LAK with a full core hole on r2SCAN geometries run on amorphous oxide of In and Zn in the atomic ratio 2:1, O atom (neighbours Zn at 1.88 Å (which has 5 O), Zn at 1.90 Å (4 O), In at 2.05 Å (5 O)), defect-free, melt-quenched sample 8, broadened by 1 eV, energy scale aligned to the experimental peak of ZnO (remark: such values missed their lab check; a learned potential made the glass) finished: peak energy of the O K-edge absorption (5th of 5 peaks) = 546.4 eV
r2SCAN with a full core hole run on amorphous oxide of In and Zn in the atomic ratio 1:3, O atom (neighbours Zn at 1.86 Å (which has 3 O), Zn at 1.95 Å (4 O), Zn at 2.02 Å (4 O), Zn at 2.12 Å (5 O); 2.69 Å from the defect) at an O vacancy (charge +2; the missing O was bonded to 1 In and 3 Zn; nearest metals Zn at 2.2 Å, Zn at 2.4 Å, Zn at 2.4 Å, In at 2.6 Å and Zn at 3.1 Å), broadened by 1 eV, energy scale aligned to the experimental peak of ZnO (remark: such values missed their lab check; a learned potential made the glass) finished: peak energy of the O K-edge absorption (5th of 5 peaks) = 546.3 eV
LAK with a full core hole on r2SCAN geometries run on amorphous InGaZnO4 of low density (5.53 g/cm³), O atom (neighbours In at 2.04 Å (which has 4 O), In at 2.13 Å (5 O), In at 2.16 Å (6 O)), defect-free, quenched sample 7, 1 eV broadening, energy scale calibrated to ZnO's measured peak (remark: such values missed their lab check; a learned potential made the glass) finished: peak energy of the O K-edge absorption (5th of 6 peaks) = 543.3 eV, peak energy of the O K-edge absorption (6th of 6 peaks) = 546.3 eV
r2SCAN with half a core hole run on amorphous In-Ga oxide (In:Ga = 3:1), O atom (neighbours Ga at 1.86 Å (which has 4 O), In at 2.05 Å (4 O), In at 2.37 Å (6 O); 2.42 Å from the defect) at an O vacancy (charge 0; the missing O was bonded to 2 In and 1 Ga; nearest metals In at 1.6 Å, Ga at 1.6 Å, In at 2.3 Å, In at 3.2 Å and Ga at 3.5 Å), 1 eV broadening, energy scale calibrated to ZnO's measured peak (remark: such values missed their lab check; a learned potential made the glass) finished: peak energy of the O K-edge absorption (5th of 5 peaks) = 547.1 eV
r2SCAN with half a core hole run on amorphous Ga2O3, O atom (neighbours Ga at 1.76 Å (which has 4 O), Ga at 1.83 Å (5 O)), defect-free, quenched sample 5, 1 eV broadening, energy scale calibrated to ZnO's measured peak (remark: such values missed their lab check; a learned potential made the glass) finished: peak energy of the O K-edge absorption (5th of 5 peaks) = 547.1 eV
r2SCAN with half a core hole run on a-InGaZnO (In:Ga:Zn = 1:2:1), O atom (neighbours Ga at 1.84 Å (which has 4 O), In at 2.02 Å (4 O), In at 2.32 Å (6 O)), defect-free, melt-quenched sample 6, broadened by 1 eV, energy scale aligned to the experimental peak of ZnO (remark: such values missed their lab check; a learned potential made the glass) finished: peak energy of the O K-edge absorption (5th of 5 peaks) = 543.3 eV
r2SCAN with a full core hole run on amorphous oxide of In and Zn in the atomic ratio 5:1, O atom (neighbours In at 2.11 Å (which has 5 O), In at 2.14 Å (5 O), In at 2.20 Å (5 O); 3.22 Å from the defect) at an O vacancy (charge +2; the missing O was bonded to 3 In; nearest metals In at 2.3 Å, In at 2.5 Å, In at 3.0 Å, In at 3.6 Å and In at 3.7 Å), broadened by 1 eV, energy scale aligned to the experimental peak of ZnO (remark: such values missed their lab check; a learned potential made the glass; includes a lasting rearrangement of the glass) finished: peak energy of the O K-edge absorption (5th of 5 peaks) = 538.6 eV
r2SCAN with a full core hole run on amorphous oxide of In and Ga in the atomic ratio 1:2, O atom (neighbours Ga at 1.91 Å (which has 5 O), Ga at 2.00 Å (5 O), In at 2.10 Å (5 O)), defect-free, melt-quenched sample 3, broadened by 1 eV, energy scale aligned to the experimental peak of ZnO (remark: such values missed their lab check; a learned potential made the glass) finished: peak energy of the O K-edge absorption (5th of 5 peaks) = 545.5 eV